First-principles data

## gaseous B(SiH3)2, name: bis(silyl)boron
ωB97M-V//ωB97X-D3(BJ) results
E(cation//cation) − E(cation//neutral): -0.30 eV
E(anion, optimized) − E(anion, neutral geometry): -0.34 eV

## [VCl(OH)2(H2O)3] in water, octahedral, spin multiplicity 3
ωB97M-V/SMD//B3LYP-D4 with no outer waters results
V–Cl Wiberg bond index: 0.46
V–OH Wiberg bond index: 0.76
minimum vanadium–water Wiberg bond index: 0.22
highest Wiberg bond index (WBI) between V and a coordinated water molecule: 0.24

## elementary step CH3CCHC* → CH2CCHC* + H* at the Co/Si-terminated (110) surface of CoSi2
rev-vdW-DF2 results
stretched C-H bond length in the TS geometry (bond breaking): 1.65 Å
rigid-slab imaginary frequency at the first-order saddle point, given as a positive number: 823 cm^-1
q_Bader(ads) at the TS: -1.82 e
ZPVE correction to the forward barrier height: -0.13 eV

## β-Si3N4(0001) surface with 6.0 NH2 groups and 6.0 NH groups per nm², etch step (*N)2(*NH)GeF + HF(g) + H2O(g) → (*N)2GeF2···*NH2 + H2O(g) (HF adding across the Ge-N back bond (to *NH), with H2O as the proton's relay; Ge in place of the reacting Si atom), A_cell = 1.50 nm²
r2SCAN+rVV10 results
zero-point contribution to the activation barrier measured from the adsorbed reactant: -0.12 eV
change in zero-point energy from the separated reactants to the transition state: 0.07 eV
vibrational zero-point term in the energy of co-adsorption of both unreacted molecules: 0.19 eV
ΔZPE of reaction (isolated reactants to isolated products): 0.14 eV